Relaxed structures from a DFT study of a Si dangling bond (backed by two C and one O) near the interface of SiO2 on 3C-SiC(001)

They can include metastable forms and reference structures, such as a clean host or a free molecule. Learned potentials proposed many of the starting structures, and made any amorphous part.

A reaction's end (C78H5O73Si115, net moment 1 μB), relaxed in r2SCAN:
271
Lattice="11.1075 0 0 0 11.1075 0 -0.1106 0.0159 25.7535" pbc="T T T"
O 3.469 0.26 0.002
O 9.463 8.054 0.029
O 4.965 9.183 0.02
O 0.664 10.052 0.002
Si 0.59 4.396 0.494
Si 7.931 4.895 0.549
Si 3.545 5.684 0.477
Si 5.789 7.912 0.612
Si 8.585 9.297 0.636
Si 2.738 1.553 0.67
Si 11.014 0.104 0.824
Si 6.745 0.928 0.784
Si 9.419 2.441 0.819
Si 5.213 3.313 0.806
Si 10.237 6.887 0.823
Si 1.512 8.862 0.765
Si 4.217 10.28 0.903
C 2.1 5.059 1.552
C 4.63 6.822 1.613
C 6.506 4.282 1.72
C 7.21 8.554 1.693
C 1.293 0.935 1.769
C 3.863 2.51 1.814
C 10.672 3.433 1.768
C 8.946 5.945 1.764
C 0.42 7.763 1.812
C 9.733 10.27 1.797
C 5.526 0.022 1.893
C 8.091 1.682 1.866
C 2.897 9.441 1.874
Si 2.953 3.831 2.789
Si 5.557 5.57 2.762
Si 1.293 6.401 2.775
Si 8.054 7.245 2.809
Si 3.778 8.084 2.821
Si 8.916 0.409 2.922
Si 0.443 2.193 2.865
Si 7.28 3.011 2.898
Si 9.812 4.697 2.874
Si 10.622 8.999 2.898
Si 6.397 9.819 2.879
Si 2.094 10.739 2.929
Si 4.687 1.291 2.955
C 10.244 1.301 3.948
C 4.253 4.713 3.872
C 0.004 5.566 3.914
C 6.79 6.419 3.917
C 2.538 7.231 3.922
C 9.34 8.107 3.934
C 5.085 8.948 3.923
C 3.386 0.449 4.012
C 5.976 2.168 3.986
C 1.704 3.025 3.958
C 8.545 3.861 3.982
C 0.802 9.862 3.975
C 7.653 10.661 3.998
Si 5.098 3.45 5.026
Si 0.842 4.295 5.035
Si 7.663 5.148 5.03
Si 3.401 5.974 5.008
Si 10.23 6.839 5.013
Si 5.943 7.687 5.026
Si 1.677 8.542 5.017
Si 4.243 10.242 5.043
Si 11.075 0.028 5.06
Si 6.812 0.86 5.062
Si 2.538 1.741 5.067
Si 9.391 2.574 5.052
Si 8.51 9.384 5.056
C 1.253 0.879 6.147
C 8.104 1.714 6.131
C 3.825 2.591 6.137
C 10.669 3.437 6.138
C 6.379 4.297 6.117
C 2.121 5.14 6.122
C 8.95 5.994 6.122
C 4.664 6.838 6.115
C 0.398 7.696 6.108
C 7.226 8.535 6.136
C 2.954 9.397 6.122
C 9.798 10.255 6.129
C 5.523 11.106 6.137
Si 8.951 0.429 7.215
Si 4.673 1.293 7.22
Si 0.403 2.153 7.238
Si 7.24 3.004 7.2
Si 2.965 3.864 7.222
Si 9.803 4.715 7.222
Si 5.521 5.568 7.207
Si 1.256 6.422 7.206
Si 8.096 7.268 7.225
Si 3.806 8.12 7.21
Si 10.661 8.979 7.209
Si 6.383 9.826 7.225
Si 2.101 10.691 7.221
C 3.379 0.443 8.316
C 10.225 1.278 8.31
C 5.969 2.148 8.291
C 1.685 3.015 8.325
C 8.517 3.845 8.301
C 4.241 4.721 8.3
C -0.019 5.575 8.312
C 6.801 6.407 8.3
C 2.518 7.285 8.301
C 9.394 8.13 8.309
C 5.087 8.976 8.306
C 0.819 9.836 8.31
C 7.683 10.679 8.303
Si 6.838 0.864 9.373
Si 2.531 1.734 9.415
Si 9.37 2.553 9.392
Si 5.109 3.435 9.371
Si 0.827 4.297 9.412
Si 7.654 5.123 9.384
Si 3.367 6.003 9.379
Si 10.247 6.86 9.412
Si 5.948 7.69 9.382
Si 1.662 8.561 9.409
Si 8.552 9.411 9.406
Si 4.231 10.262 9.395
Si -0.039 11.106 9.416
C 5.549 0.021 10.426
C 8.948 5.979 10.44
C 7.266 8.532 10.44
C 1.22 0.869 10.494
C 8.116 1.687 10.5
C 3.842 2.612 10.473
C 10.643 3.407 10.474
C 6.376 4.256 10.486
C 2.097 5.188 10.5
C 4.636 6.845 10.46
C 2.925 9.413 10.503
C 0.408 7.735 10.55
C 9.818 10.257 10.561
Si 4.715 1.306 11.51
Si 9.769 4.688 11.516
Si 5.494 5.567 11.531
Si 8.113 7.242 11.531
Si 6.408 9.827 11.467
Si 0.381 2.149 11.597
Si 7.254 2.952 11.573
Si 2.975 3.919 11.554
Si 3.786 8.116 11.568
Si 2.076 10.723 11.586
Si 8.963 0.431 11.667
Si 1.24 6.453 11.652
Si 10.667 8.991 11.709
C 3.421 0.486 12.541
C 6.79 6.412 12.548
C 5.122 8.999 12.507
C 1.721 3.02 12.575
C 8.493 3.847 12.63
C 11.016 5.537 12.601
C 7.647 10.612 12.636
C 6.002 2.092 12.697
C 4.227 4.767 12.705
C 9.374 8.039 12.742
C 10.202 1.335 12.85
C 2.519 7.293 12.841
C 0.823 9.927 12.842
Si 4.269 10.285 13.521
Si 2.692 1.821 13.616
Si 0.806 4.26 13.602
Si 7.51 5.078 13.628
Si 6.008 7.755 13.551
Si 6.655 0.62 13.737
Si 5.107 3.431 13.675
Si 9.981 6.556 13.78
Si 8.387 9.273 13.758
Si 9.447 2.804 13.857
Si 3.629 6.148 13.915
Si 1.88 8.773 13.884
Si 0.216 0.28 13.986
O 3.88 2.625 14.448
O 6.303 4.282 14.446
O 4.901 7.03 14.441
O 3.202 9.54 14.445
O 5.352 11.033 14.432
O 1.574 1.066 14.501
O 10.773 3.513 14.466
H 1.738 4.883 14.497
O 8.657 5.851 14.469
O 7.118 8.5 14.474
H 9.242 9.771 14.822
O 7.556 0.619 15.074
O 10.895 6.585 15.104
O 8.579 2.808 15.252
O 1.184 8.611 15.332
O 3.206 5.759 15.441
O 10.676 0.085 15.483
Si 7.903 1.689 16.215
Si 0.446 7.514 16.228
Si 2.644 5.602 16.938
Si 10.555 0.772 16.957
O 6.565 2.082 17.018
O 0.194 2.204 17.004
O 2.064 4.098 16.964
H 5.889 9.629 16.994
O 10.437 8.201 17.129
O 8.982 1.067 17.224
O 1.442 6.666 17.166
Si 1.162 3.136 17.883
O 5.697 4.279 18
O 5.924 9.595 17.953
O 3.695 5.88 18.133
O 6.089 6.935 18.196
O -0.042 10.927 18.155
Si 6.075 2.763 18.406
O 8.241 8.365 18.404
O 2.155 2.1 18.625
Si 9.755 7.891 18.556
Si 5.214 5.669 18.662
Si 6.664 8.365 18.695
O 9.804 6.292 18.841
O 0.328 4.107 18.882
O 4.796 2.003 19.096
O 7.372 2.792 19.37
Si 10.607 10.454 19.638
Si 3.306 2.178 19.745
Si 10.514 5.132 19.723
O 10.537 8.819 19.653
O 9.104 10.964 19.925
O 5.429 5.549 20.261
O 6.46 8.579 20.292
O 3.227 3.65 20.38
O 9.406 4.197 20.442
O 0.452 0.038 20.747
Si 8.146 3.22 20.725
O 0.294 5.996 20.766
O 6.662 0.037 20.891
O 2.851 1.166 20.929
O 2.009 8.263 20.897
O 4.299 9.744 21.107
Si 8.244 0.3 21.209
Si 5.902 9.745 21.271
O 2.825 5.914 21.402
O 8.569 1.86 21.494
Si 1.489 6.811 21.453
O 7.12 4.003 21.67
Si 5.922 5.061 21.72
Si 1.595 0.551 21.774
Si 3.201 4.41 21.797
Si 3.013 9.136 21.867
O 4.668 4.359 22.455
O 2.176 10.354 22.52
O 8.672 10.48 22.49
O 6.432 6.304 22.577
H 4.829 1.223 22.74
O 2.123 3.842 22.829
O 6.289 9.51 22.837
O 1.004 1.564 22.917
O 1.132 7.017 23.034
O 3.482 8.16 23.075
H 4.951 1.466 23.43
O 8.213 7.916 23.42
Si 7.805 9.489 23.441
Si 1.466 2.815 23.865
Si 7.163 6.775 23.915
Si 2.406 7.355 23.979
O 3.009 6.066 24.701
O 0.403 3.599 24.809
O 7.793 5.616 24.831
O 6.057 7.31 24.943
O 2.477 2.387 25.041
O 7.942 9.995 24.989
O 2.029 8.22 25.239
O 10.09 1.27 25.74
O 5.841 2.146 25.714
O 8.536 3.56 25.704
O 4.378 4.471 25.712
O 10.896 5.793 25.696

A reaction's end (C78H5O73Si115, net moment 1 μB), relaxed in r2SCAN:
271
Lattice="11.1075 0 0 0 11.1075 0 -0.1106 0.0159 25.7535" pbc="T T T"
O 3.467 0.275 0.004
O 9.496 7.998 0.019
O 4.971 9.205 0.024
O 0.666 10.059 0.003
Si 0.599 4.382 0.503
Si 3.531 5.716 0.489
Si 7.922 4.895 0.559
Si 5.799 7.932 0.604
Si 8.637 9.253 0.605
Si 2.743 1.571 0.673
Si 11.017 0.11 0.823
Si 6.694 1.007 0.761
Si 9.414 2.444 0.825
Si 5.187 3.367 0.835
Si 10.262 6.857 0.839
Si 1.516 8.87 0.765
Si 4.22 10.299 0.905
C 2.1 5.068 1.566
C 4.634 6.845 1.613
C 6.502 4.303 1.741
C 7.228 8.57 1.674
C 1.295 0.946 1.769
C 3.852 2.531 1.83
C 10.672 3.432 1.775
C 8.95 5.941 1.771
C 0.431 7.764 1.818
C 9.736 10.267 1.785
C 5.531 0.051 1.885
C 8.072 1.686 1.855
C 2.899 9.453 1.874
Si 2.949 3.845 2.804
Si 5.558 5.591 2.771
Si 1.298 6.407 2.785
Si 8.061 7.255 2.805
Si 3.784 8.1 2.821
Si 8.908 0.412 2.908
Si 0.443 2.197 2.869
Si 7.279 3.02 2.904
Si 9.815 4.697 2.881
Si 10.628 9.004 2.898
Si 6.406 9.84 2.864
Si 2.096 10.749 2.928
Si 4.685 1.304 2.96
C 10.24 1.303 3.942
C 4.254 4.727 3.878
C 0.006 5.572 3.919
C 6.795 6.435 3.919
C 2.545 7.242 3.925
C 9.344 8.114 3.933
C 5.095 8.963 3.916
C 3.388 0.458 4.013
C 5.976 2.177 3.991
C 1.701 3.032 3.965
C 8.547 3.864 3.986
C 0.805 9.87 3.974
C 7.656 10.669 3.996
Si 5.1 3.461 5.03
Si 0.843 4.302 5.041
Si 7.666 5.157 5.03
Si 3.405 5.985 5.013
Si 10.233 6.846 5.014
Si 5.949 7.702 5.025
Si 1.681 8.551 5.018
Si 4.248 10.252 5.041
Si 11.075 0.034 5.058
Si 6.815 0.868 5.062
Si 2.54 1.748 5.069
Si 9.393 2.577 5.053
Si 8.513 9.392 5.054
C 5.527 0.007 6.138
C 1.254 0.885 6.146
C 8.106 1.72 6.133
C 3.827 2.599 6.138
C 10.67 3.441 6.14
C 6.383 4.307 6.118
C 2.123 5.149 6.125
C 8.953 6.001 6.123
C 4.67 6.85 6.116
C 0.402 7.704 6.108
C 7.23 8.545 6.137
C 2.959 9.405 6.121
C 9.8 10.262 6.128
Si 8.955 0.434 7.216
Si 4.676 1.301 7.22
Si 0.406 2.159 7.238
Si 7.244 3.012 7.2
Si 2.968 3.871 7.224
Si 9.805 4.721 7.222
Si 5.525 5.578 7.208
Si 1.259 6.43 7.207
Si 8.1 7.276 7.225
Si 3.811 8.129 7.211
Si 10.664 8.986 7.209
Si 6.388 9.834 7.226
Si 2.105 10.698 7.22
C 3.383 0.45 8.315
C 10.229 1.283 8.311
C 5.973 2.156 8.29
C 1.689 3.021 8.326
C 8.521 3.852 8.302
C 4.246 4.729 8.3
C -0.015 5.582 8.312
C 6.806 6.415 8.301
C 2.522 7.293 8.301
C 9.398 8.137 8.309
C 5.092 8.984 8.307
C 0.823 9.842 8.31
C 7.687 10.686 8.305
Si -0.035 0.005 9.416
Si 6.842 0.871 9.373
Si 2.535 1.74 9.415
Si 9.374 2.559 9.392
Si 5.113 3.442 9.371
Si 0.831 4.303 9.412
Si 7.658 5.13 9.384
Si 3.371 6.011 9.378
Si 10.251 6.866 9.412
Si 5.952 7.697 9.383
Si 1.666 8.568 9.409
Si 8.556 9.417 9.406
Si 4.236 10.269 9.395
C 5.554 0.027 10.425
C 8.952 5.985 10.44
C 7.271 8.538 10.44
C 1.225 0.875 10.495
C 8.12 1.693 10.5
C 3.847 2.619 10.472
C 10.647 3.413 10.474
C 6.381 4.262 10.485
C 2.101 5.194 10.499
C 4.641 6.851 10.459
C 0.412 7.741 10.55
C 2.93 9.418 10.502
C 9.822 10.263 10.561
Si 4.72 1.312 11.51
Si 9.773 4.694 11.517
Si 5.499 5.573 11.529
Si 8.117 7.248 11.531
Si 6.413 9.834 11.467
Si 0.386 2.156 11.597
Si 7.259 2.957 11.573
Si 2.98 3.925 11.553
Si 3.791 8.121 11.567
Si 2.082 10.728 11.585
Si 8.967 0.437 11.667
Si 1.244 6.458 11.651
Si 10.671 8.995 11.708
C 3.426 0.492 12.54
C 6.794 6.418 12.547
C 5.126 9.006 12.505
C 1.726 3.027 12.575
C 8.497 3.851 12.632
C 11.02 5.543 12.6
C 7.652 10.618 12.635
C 6.007 2.098 12.697
C 4.233 4.771 12.702
C 9.378 8.044 12.742
C 10.208 1.339 12.848
C 2.525 7.296 12.84
C 0.83 9.928 12.84
Si 6.011 7.761 13.55
Si 4.273 10.292 13.52
Si 2.696 1.827 13.614
Si 0.809 4.266 13.603
Si 7.513 5.084 13.628
Si 6.661 0.625 13.738
Si 5.112 3.436 13.674
Si 9.985 6.561 13.78
Si 8.39 9.277 13.758
Si 9.451 2.807 13.858
Si 3.637 6.149 13.912
Si 1.888 8.774 13.884
Si 0.225 0.279 13.977
O 3.885 2.63 14.446
O 6.307 4.287 14.447
O 4.904 7.039 14.439
O 3.206 9.547 14.444
O 5.356 11.04 14.431
O 1.578 1.07 14.495
O 10.775 3.519 14.465
H 1.737 4.892 14.499
O 8.66 5.857 14.469
O 7.121 8.506 14.474
H 9.244 9.772 14.825
O 7.562 0.617 15.075
O 10.896 6.585 15.106
O 8.584 2.805 15.254
O 1.201 8.598 15.336
O 3.228 5.741 15.435
O 10.689 0.065 15.471
Si 7.92 1.679 16.22
Si 0.465 7.499 16.23
Si 10.581 0.755 16.942
Si 2.669 5.581 16.933
O 6.591 2.056 17.045
O 0.225 2.184 16.976
O 2.105 4.071 16.959
H 5.937 9.611 16.979
O 10.467 8.183 17.146
O 9.011 1.055 17.215
O 1.461 6.638 17.157
Si 1.189 3.108 17.865
O 5.96 9.578 17.938
O 5.729 4.271 17.97
O 3.72 5.866 18.127
O -0.004 10.91 18.135
O 6.113 6.919 18.201
Si 6.1 2.764 18.418
O 8.269 8.345 18.416
O 2.173 2.061 18.607
Si 9.785 7.878 18.574
Si 5.24 5.648 18.653
Si 6.689 8.35 18.692
O 0.342 4.08 18.849
O 9.836 6.282 18.872
O 4.812 2.034 19.124
O 7.392 2.808 19.391
Si 10.636 10.456 19.621
Si 3.306 2.184 19.743
Si 10.561 5.106 19.722
O 10.562 8.821 19.663
O 9.132 10.983 19.875
O 5.455 5.489 20.248
O 3.149 3.668 20.344
O 6.472 8.568 20.286
O 9.464 4.169 20.457
O 0.473 0.053 20.731
Si 8.19 3.21 20.742
O 0.384 5.954 20.741
O 6.696 0.026 20.882
O 2.872 1.184 20.944
O 2.066 8.248 20.878
O 4.331 9.755 21.122
Si 8.283 0.277 21.179
Si 5.935 9.738 21.27
Si 1.546 6.801 21.447
O 8.596 1.835 21.499
O 2.897 5.918 21.46
O 7.19 4.017 21.697
Si 5.927 5.001 21.715
Si 1.61 0.553 21.771
Si 3.203 4.381 21.786
Si 3.042 9.137 21.864
O 4.685 4.218 22.394
O 8.74 10.398 22.406
O 2.183 10.347 22.503
O 6.327 6.258 22.609
O 2.117 3.843 22.828
O 6.354 9.484 22.824
O 1.019 1.554 22.926
O 1.146 7.035 23.013
O 3.499 8.175 23.086
H 4.851 1.125 23.209
O 8.233 7.81 23.335
Si 7.892 9.4 23.37
Si 1.474 2.812 23.868
Si 7.138 6.741 23.896
Si 2.409 7.371 23.976
O 2.99 6.08 24.709
O 0.406 3.58 24.82
O 7.742 5.591 24.836
O 6.085 7.364 24.929
O 8.111 9.881 24.9
O 2.498 2.406 25.042
O 2.028 8.239 25.232
H 7.069 0.246 25.414
O 10.084 1.274 25.745
O 5.795 2.23 25.724
O 8.537 3.567 25.712
O 4.371 4.516 25.724
O 10.913 5.775 25.699

A reaction's end (C78H5O73Si115, net moment 1 μB), relaxed in HSE06:
271
Lattice="11.1075 0 0 0 11.1075 0 -0.1106 0.0159 25.7535" pbc="T T T"
O 3.461 0.253 0.027
O 10.19 1.253 0.011
O 4.953 9.177 0.045
O 0.651 10.055 0.028
O 9.45 8.053 0.054
Si 0.582 4.395 0.505
Si 3.539 5.682 0.5
Si 7.92 4.889 0.565
Si 5.782 7.91 0.63
Si 2.726 1.542 0.689
Si 8.571 9.297 0.65
Si 11.002 0.103 0.848
Si 6.735 0.925 0.812
Si 9.409 2.44 0.838
Si 5.202 3.306 0.826
Si 10.224 6.884 0.842
Si 1.494 8.861 0.781
Si 4.207 10.274 0.926
C 2.088 5.058 1.566
C 4.622 6.818 1.629
C 6.495 4.28 1.733
C 7.199 8.553 1.71
C 1.283 0.932 1.787
C 3.849 2.505 1.828
C 10.664 3.432 1.78
C 8.932 5.942 1.778
C 0.407 7.76 1.829
C 9.718 10.268 1.812
C 5.515 0.019 1.913
C 8.08 1.682 1.884
C 2.883 9.433 1.888
Si 2.94 3.829 2.798
Si 5.547 5.567 2.773
Si 1.281 6.397 2.784
Si 8.043 7.244 2.819
Si 3.768 8.079 2.831
Si 8.905 0.407 2.935
Si 0.432 2.192 2.877
Si 7.268 3.011 2.91
Si 9.802 4.695 2.883
Si 10.608 8.997 2.909
Si 6.387 9.815 2.892
Si 2.081 10.735 2.94
Si 4.673 1.288 2.968
C 4.241 4.71 3.877
C -0.007 5.564 3.92
C 6.778 6.417 3.925
C 2.526 7.227 3.929
C 9.327 8.104 3.941
C 5.074 8.944 3.93
C 3.373 0.446 4.02
C 10.234 1.3 3.954
C 5.964 2.167 3.993
C 1.693 3.024 3.965
C 8.535 3.86 3.99
C 0.789 9.859 3.982
C 7.642 10.659 4.007
Si 5.085 3.449 5.029
Si 0.83 4.294 5.038
Si 7.652 5.147 5.034
Si 3.39 5.971 5.012
Si 10.219 6.836 5.016
Si 5.932 7.684 5.03
Si 1.666 8.539 5.019
Si 4.231 10.239 5.046
Si 11.064 0.026 5.063
Si 6.8 0.859 5.065
Si 2.526 1.739 5.07
Si 9.38 2.573 5.055
Si 8.498 9.381 5.061
C 1.241 0.878 6.146
C 8.092 1.713 6.13
C 3.813 2.59 6.136
C 10.658 3.435 6.138
C 6.367 4.296 6.116
C 2.109 5.138 6.122
C 8.939 5.993 6.122
C 4.652 6.836 6.115
C 0.386 7.694 6.107
C 7.214 8.533 6.137
C 2.942 9.395 6.121
C 9.786 10.254 6.128
C 5.511 11.104 6.136
Si 8.94 0.427 7.211
Si 4.661 1.291 7.216
Si 0.392 2.152 7.234
Si 7.229 3.004 7.195
Si 2.952 3.862 7.218
Si 9.791 4.714 7.218
Si 5.509 5.567 7.203
Si 1.244 6.421 7.201
Si 8.085 7.267 7.222
Si 3.794 8.119 7.206
Si 10.65 8.977 7.204
Si 6.371 9.824 7.221
Si 2.09 10.689 7.216
C 3.367 0.442 8.308
C 10.213 1.277 8.302
C 5.958 2.147 8.282
C 1.673 3.014 8.318
C 8.506 3.845 8.293
C 4.229 4.72 8.292
C -0.03 5.575 8.304
C 6.789 6.407 8.293
C 2.505 7.285 8.293
C 9.383 8.13 8.302
C 5.075 8.975 8.299
C 0.807 9.835 8.302
C 7.672 10.678 8.295
Si 6.827 0.863 9.36
Si 2.519 1.732 9.404
Si 9.359 2.553 9.379
Si 5.098 3.433 9.358
Si 0.815 4.296 9.401
Si 7.642 5.123 9.372
Si 3.355 6.003 9.366
Si 10.236 6.86 9.401
Si 5.936 7.69 9.371
Si 1.65 8.561 9.398
Si 8.541 9.411 9.395
Si 4.218 10.261 9.384
Si 11.056 11.105 9.404
C 5.537 0.02 10.408
C 8.936 5.98 10.424
C 4.624 6.844 10.444
C 7.255 8.532 10.425
C 1.208 0.869 10.479
C 8.105 1.685 10.483
C 3.83 2.612 10.456
C 10.631 3.407 10.458
C 6.365 4.255 10.47
C 2.084 5.189 10.484
C 0.396 7.737 10.536
C 2.913 9.412 10.489
C 9.806 10.257 10.547
Si 6.396 9.828 11.448
Si 4.705 1.306 11.489
Si 2.964 3.919 11.532
Si 9.757 4.689 11.496
Si 5.483 5.567 11.509
Si 8.103 7.244 11.513
Si 3.773 8.114 11.55
Si 8.952 0.432 11.649
Si 0.368 2.149 11.579
Si 7.243 2.95 11.552
Si 1.229 6.454 11.633
Si 2.063 10.722 11.567
Si 10.655 8.992 11.691
C 3.409 0.486 12.515
C 6.779 6.411 12.524
C 5.11 8.999 12.482
C 1.709 3.022 12.55
C 8.482 3.846 12.604
C 11.002 5.54 12.578
C 7.634 10.615 12.614
C 5.99 2.091 12.671
C 4.215 4.767 12.677
C 9.361 8.04 12.722
C 10.192 1.335 12.829
C 2.508 7.292 12.818
C 0.811 9.928 12.821
Si 5.996 7.755 13.524
Si 4.255 10.285 13.494
Si 2.682 1.822 13.586
Si 5.095 3.43 13.642
Si 0.794 4.264 13.574
Si 7.498 5.076 13.598
Si 6.638 0.622 13.712
Si 8.371 9.276 13.732
Si 9.439 2.806 13.828
Si 9.965 6.556 13.758
Si 3.621 6.143 13.886
Si 1.87 8.773 13.857
Si 0.208 0.282 13.965
O 3.871 2.624 14.412
O 10.764 3.514 14.435
O 6.29 4.279 14.41
O 8.642 5.849 14.439
O 4.887 7.032 14.41
O 7.106 8.499 14.444
O 3.189 9.54 14.416
O 5.338 11.032 14.401
O 1.566 1.067 14.469
H 1.727 4.897 14.465
H 9.225 9.787 14.794
O 7.529 0.634 15.053
O 10.871 6.592 15.086
O 8.571 2.81 15.219
O 1.171 8.604 15.301
O 3.214 5.73 15.407
O 10.677 0.093 15.466
Si 7.895 1.701 16.188
Si 0.445 7.508 16.203
Si 10.551 0.781 16.938
Si 2.657 5.596 16.907
O 6.571 2.102 17.008
O 0.202 2.204 16.999
O 2.065 4.1 16.95
H 5.892 9.607 16.973
O 1.463 6.667 17.119
O 10.452 8.182 17.13
O 8.979 1.08 17.189
Si 1.165 3.142 17.873
O 5.939 9.591 17.929
O 5.72 4.287 18.022
O 3.71 5.873 18.099
O -0.068 10.938 18.145
O 6.09 6.941 18.19
Si 6.084 2.764 18.403
O 8.247 8.354 18.395
O 2.162 2.119 18.619
Si 9.762 7.89 18.556
Si 5.218 5.678 18.66
Si 6.671 8.368 18.684
O 0.331 4.115 18.865
O 9.812 6.297 18.861
O 4.797 2.009 19.081
O 7.376 2.773 19.371
O 10.531 8.836 19.643
Si 10.596 10.468 19.633
Si 3.312 2.177 19.739
Si 10.521 5.125 19.724
O 9.099 10.975 19.946
O 5.416 5.579 20.262
O 6.462 8.589 20.276
O 3.238 3.635 20.399
O 9.42 4.173 20.428
O 0.451 0.053 20.73
Si 8.148 3.217 20.719
O 0.301 5.974 20.777
O 6.656 0.029 20.91
O 2.854 1.155 20.909
O 2.004 8.241 20.913
O 4.299 9.716 21.122
Si 8.234 0.302 21.228
Si 5.902 9.733 21.274
O 2.826 5.897 21.419
O 8.544 1.864 21.512
Si 1.491 6.789 21.47
O 7.134 4.038 21.637
Si 5.928 5.081 21.712
Si 1.595 0.556 21.757
Si 3.217 4.398 21.811
Si 3.002 9.127 21.873
O 4.689 4.359 22.45
O 2.165 10.356 22.5
O 8.664 10.481 22.507
O 6.433 6.308 22.592
H 4.901 1.234 22.759
O 6.296 9.49 22.836
O 1.013 1.574 22.901
O 2.155 3.832 22.857
O 1.13 6.991 23.046
O 3.456 8.167 23.096
H 5.016 1.514 23.438
O 8.215 7.91 23.44
Si 7.803 9.481 23.453
Si 1.467 2.809 23.873
Si 7.161 6.773 23.933
Si 2.39 7.352 23.998
O 3.018 6.084 24.73
O 0.411 3.607 24.815
O 7.774 5.607 24.848
O 6.065 7.318 24.964
O 7.931 9.988 24.999
O 2.453 2.359 25.057
O 1.98 8.212 25.247
O 5.833 2.138 25.739
O 8.525 3.557 25.724
O 4.361 4.463 25.737
O 10.881 5.789 25.718
